Crystal; Symmetry; System; Functional; Result
tetragonal La₂Sn₂O₅S₂; I4/mmm, No. 139; -; r²SCAN; bulk modulus 118 GPa
Rb2Pt; Fm-3m; (211) surface; r²SCAN; surface energy 0.29 J/m²